First-principles data

monoclinic CoNiSi4 in C2/m, (100) slab, t_film = 12.3 Å / DFT (PBE) (remark: doubtful: it includes the strain energy of another functional's geometry) / surface energy γ 1.30 J m⁻²
monoclinic MgZnV2F10 in C2 / DFT (PBEsol) / maximum site-projected spin moment 1.811 Bohr magnetons / mixing enthalpy with respect to C2/c MgVF5 and C2/c ZnVF5 -0.354 meV per atom
monoclinic HfZrTi2O8 in P2 / DFT (PBEsol) / calculated density 5.390 g/cc / ⟨dNN⟩ 1.946 Å / unit-cell parameter a 5.467 Å / unit-cell edge length b 5.481 Å / c lattice constant 5.745 Å / angle between the a and c axes of the conventional cell 118.0 °
tetragonal SbSe3 in P4/mmm, (100) slab, t_film = 11.6 Å / DFT (PBEsol) / work function Φ 4.79 eV
orthorhombic HfSn3Si2Ge2O16 in Pmm2 / MACE-MPA-0 (machine-learned potential) / volume 10.7 Å3/atom
rutile hafnium oxide in P42/mnm, (001) slab, t_film = 6.4 Å / DFT (PBE) / valence band maximum below the vacuum level 6.41 eV
tetragonal HgZn2Sn3P6 in P-4m2, substitutional gallium impurity at the tin site (Ga_Sn) (site 2 of 2), 1 out of 6 / DFT (PBE) / calculated electronic gap between occupied and empty levels 0.000 eV
rutile VO2 in P42/mnm, (001) surface, 5.6 Å film / DFT (PBEsol) / surface energy γ 1.25 J m⁻²
orthorhombic Si2CN4 in Aea2, (100) slab, t_film = 13.8 Å / DFT-LDA / electron affinity (EA) 3.31 eV
CsRbH2 in P4/mmm / SevenNet-0+D3(BJ) (machine-learned potential) / mixing enthalpy with respect to Fm-3m CsH and Fm-3m RbH 5.263 meV per atom
rhombohedral ordered GaTe0.5Se0.5 in R3m, sheet, 3 monolayers / DFT-LDA (remark: doubtful) / valence band maximum below the vacuum level 4.61 eV
orthorhombic TaW3Mo in Fmm2 / DFT (PBEsol) / bulk elastic modulus 289 GPa